Computed values

Task: estimate the r2SCAN meta-GGA result for an O atom (bonded to 3 In at 2.08 to 2.15 Å) in amorphous In-Ga-Zn oxide (In:Ga:Zn = 3:2:1) (defect-free, quenched sample 6) (remark: such values missed their lab check; a learned potential made the glass).
Answer: NQCC C_Q for ¹⁷O 5.03 MHz and quadrupole asymmetry parameter η 0.34

Task: estimate the RPBE result for Sn at the coincidence interface of Rh(111) with Si-terminated 3C-SiC(111) (one solute atom per 0.75 nm², matched at 4:3 surface cells, rotated by 30°, SiC strained by 0.7% and 0.7%) (remark: the same calculation in r2SCAN missed its lab check; an idealized interface, with no sites tried inside the SiC; the conductor would break within itself first).
Answer: change in Griffith work of interfacial separation per solute atom (Rice-Wang, negative if embrittling), solute on the rhodium fracture surface -1.13 eV

Task: estimate the r2SCAN meta-GGA result for sulfur at the coincidence-lattice interface between Mo(110) and the N-terminated (000-1) face of wurtzite-structure AlN (substituting on the most compressed Mo site, one solute atom per 0.84 nm², matched at 6:5 surface cells, rotated by 19.5°, AlN strained by 1.4% and -0.6%) (remark: not checked against measurements; an idealized interface, with no sites tried inside the AlN).
Answer: segregation energy from substitutional solution in bulk molybdenum (negative when the solute is bound) -1.91 eV

Q: What does HSE06-D3(BJ)//r2SCAN+rVV10 with a ωB97M-V cluster correction give for the etch step (*Si)2(*SiBr)SiBr + NH3(g) → (*Si)2(*SiBr)Si(NH2) + HBr(g) (NH3 replacing Br) on Br-Si(100) surface (2×1, 1 Br on each dimer atom) (supercell cross-section 1.18 nm²) (remark: r2SCAN+rVV10 missed its lab check on barriers)?
A: The activation barrier relative to the adsorbed reactants is 0.65 eV, the E(TS) − E(separated reactants) is 0.49 eV, the reverse barrier from an intermediate is 0.26 eV and the overall reaction barrier, taken as the greatest climb from any state to a later one on the energy profile including desorption is 0.65 eV.